Computed values

* ordered Sn$_{0.5}$Ge$_{0.5}$S [Pm, No. 6]: rVV10 Hill-averaged shear modulus G$_{H}$ 17.37 GPa, Hill-averaged Young's modulus 42.92 GPa, VRH Poisson's ratio 0.235
* NaMgVO$_{4}$ [Cmcm, No. 63]: HSE06+BSE E$_{b}$^exc of the direct-exciton ground state 2.079 eV, E$_{opt}$ (first bright exciton) 3.452 eV, refractive index at 589 nm including excitonic effects 1.944
* Ag$_{2}$Al$_{2}$Se$_{3}$Te [C2, No. 5]: PET-OMAD-S (machine-learned potential) compression modulus 55 GPa
* Rb$_{2}$Li$_{2}$GeO$_{4}$ [C2/m, No. 12]: HSE06 hybrid DFT computed electronic band gap 4.34 eV
* 33R-SiC [R3m], +3% biaxial strain in the (0001) plane, other dimensions held: DFT (PBEsol) low-frequency dielectric constant 11.0; vs observed: unstrained SiC (phase not stated): static permittivity 10.03
* LuCo2Ge2 [Fmmm]: HSE06 hybrid DFT average DOS within approximately ±0.4 eV of the Fermi level 0.254 states/eV per atom, highest phonon frequency at q = 0 for the cell used in the calculation 326.4 cm^-1
* Zr$_{2}$Mo$_{2}$C$_{3}$ [R$\bar{3}$m, No. 166]: DFT (PBEsol) volume per atom 12.4 Å³ per atom
* FePtNi10 [C2/m], -2.4% uniaxial strain along [010]: DFT (PBEsol) net magnetic moment μ 0.78 μB/atom
* CdZn3S2Se2 [P3m1]: Stillinger-Weber (force field) (remark: without LO-TO splitting) highest-frequency Γ mode without LO–TO splitting 448 cm^-1
* Sc2CrAuC [P4/mmm], at 4 GPa: PET-OMat-S (machine-learned potential) softest optical mode frequency at q = 0 (negative if unstable) 92.26 cm^-1
* InGaAl4P2As4 [Cm], on the lattice of InGaAl4P2Sb4: HSE06 hybrid DFT computed electronic band gap 1.23 eV
* ordered Sc$_{0.75}$In$_{0.25}$N [Pm$\bar{3}$m, No. 221], external pressure of 2.5 GPa: HSE06 hybrid DFT computed electronic band gap 1.41 eV